Calculated properties

1. monoclinic LaB₅C₃NH₃ [Cm]: HSE net magnetization 0.00 Bohr magnetons per atom
2. orthorhombic MgZn₂Cl₆ (magnesium zinc chloride) [Pmmn]: r²SCAN+rVV10 net magnetization 0.00 Bohr magnetons per atom
3. tetragonal K₉Hg₅TlTe₅ (potassium mercury thallium telluride) [I-4]: r²SCAN net magnetization 0.00 Bohr magnetons per atom
4. YZr2Ta3C6 [C2/m]: r²SCAN net magnetization 0.00 Bohr magnetons per atom
5. trigonal Li₂TiN₂ (lithium titanium nitride) [P-3m1]: r²SCAN+D4 net magnetization 0.00 Bohr magnetons per atom
6. monoclinic SnGdBa₃₅Ge₁₅O₄ [Pm]: r²SCAN (remark: the magnetic order is undecided) net magnetization 0.14 Bohr magnetons per atom
7. tetragonal Ta-Mo-Bi compound Ta₃Mo₂Bi₂ [P4/mmm]: r²SCAN net magnetization 0.00 Bohr magnetons per atom
8. Zn2ZrO4 [R-3]: r²SCAN net magnetization 0.00 Bohr magnetons per atom